First-principles data

According to r²SCAN, the (111) surface of Pd6BBi2 (Fm-3m) (19.3 Å film) has a mean distance to the nearest neighbour of 2.293 Å, a distance between the film's outermost nuclei of 17.44 Å and a shortest distance between two atoms of 2.074 Å.
At the HSE06 level, a (010)-oriented InGa2BAs4 surface (Cm, No. 8) (5.9 Å film) shows a mean distance to the nearest neighbour of 2.277 Å, a distance between the film's outermost nuclei of 4.588 Å and a shortest distance between two atoms of 2.043 Å.
According to HSE06, a (010)-oriented InAlPAs surface (Pmm2, No. 25) (10.2 Å film) has a mean distance to the nearest neighbour of 2.460 Å, a distance between the film's outermost nuclei of 8.602 Å and a shortest distance between two atoms of 2.366 Å.
At the HSE06+D3 level, a nanosheet of ZrTeS4 (C2/m, No. 12) (1 layer) shows a mean distance to the nearest neighbour of 2.579 Å, a height between the outermost atoms of 2.924 Å, a lattice constant a of 3.710 Å and a lattice constant b of 6.533 Å.
According to r²SCAN, the (100) surface of PtPd5 (C2/m) (6.7 Å film) has a mean distance to the nearest neighbour of 2.733 Å, a distance between the film's outermost nuclei of 4.627 Å and a shortest distance between two atoms of 2.697 Å.
At the r²SCAN level, a (11-20)-oriented Ba2In6Sn surface (P-3m1, No. 164) (13.5 Å film) shows a mean distance to the nearest neighbour of 3.131 Å, a distance between the film's outermost nuclei of 13.08 Å and a shortest distance between two atoms of 2.953 Å.
According to r²SCAN, a (11-20)-oriented SrAg2Zn surface (R-3m, No. 166) (6.8 Å film) has a mean distance to the nearest neighbour of 2.810 Å, a distance between the film's outermost nuclei of 4.504 Å and a shortest distance between two atoms of 2.650 Å.
According to PBEsol, a (010)-oriented slab of InAuZrTe3 (about 8 Å thick (on the ordered crystal's own axes), with Tl for the outermost In) has a mean distance to the nearest neighbour of 2.853 Å, a height between the outermost atoms of 6.697 Å and a distance from a replaced site to the nearest atom of the rest of the film of 3.290 Å.
According to r²SCAN, a (10-10)-oriented Ti5Si surface (R32, No. 155) (4.3 Å film) has a mean distance to the nearest neighbour of 2.520 Å, a distance between the film's outermost nuclei of 3.208 Å and a shortest distance between two atoms of 2.373 Å.
According to r²SCAN, a (110)-oriented FeCo2Pt3Ni2 surface (P4mm, No. 99) (9.4 Å film) has a mean distance to the nearest neighbour of 2.501 Å, a distance between the film's outermost nuclei of 8.029 Å and a shortest distance between two atoms of 2.324 Å.
At the r²SCAN level, the (100) surface of NiS2 (Pnnm) (4.5 Å film) shows a mean distance to the nearest neighbour of 2.082 Å, a distance between the film's outermost nuclei of 3.831 Å and a shortest distance between two atoms of 2.030 Å.
According to r²SCAN, a (10-10)-oriented Mg3PtAl3Ge2 surface (P-62m, No. 189) (5.8 Å film) has a mean distance to the nearest neighbour of 2.607 Å, a distance between the film's outermost nuclei of 4.346 Å and a shortest distance between two atoms of 2.527 Å.
According to r²SCAN, the (010) surface of ZrSb (Cmcm) (10.4 Å film) has a mean distance to the nearest neighbour of 2.906 Å, a distance between the film's outermost nuclei of 8.834 Å and a shortest distance between two atoms of 2.845 Å.
At the r²SCAN level, the (11-20) surface of Sc2TeS (P63/mmc) (5.7 Å film) shows a mean distance to the nearest neighbour of 2.563 Å, a distance between the film's outermost nuclei of 4.591 Å and a shortest distance between two atoms of 2.429 Å.
At the r²SCAN level, a (001)-oriented Ni8Sn2Sb surface (Immm, No. 71) (16.4 Å film) shows a mean distance to the nearest neighbour of 2.512 Å, a distance between the film's outermost nuclei of 14.64 Å and a shortest distance between two atoms of 2.478 Å.
According to r²SCAN, a (010)-oriented HfTa2MoC4 surface (C2/m, No. 12) (7.9 Å film) has a mean distance to the nearest neighbour of 2.116 Å, a distance between the film's outermost nuclei of 6.342 Å and a shortest distance between two atoms of 2.016 Å.